- am-InGaZnO4, O atom (bonded to 1 In and 2 Ga; 2.55 Å from the defect) at an O vacancy holding one H (charge -1; as H on metal; the missing O was bonded to 3 In and 1 Ga; nearest metals In at 1.6 Å, In at 1.8 Å, In at 2.2 Å, Zn at 3.5 Å and Ga at 3.6 Å): r2SCAN (remark: such values missed their lab check; a learned potential made the glass; metals trap two of the electrons, and in HSE06 such forms are almost never as stable as charge +1; the sign means little, as η is near 1) ¹⁷O quadrupolar coupling constant C_Q 4.80 MHz, asymmetry ηQ of the quadrupole coupling tensor 0.91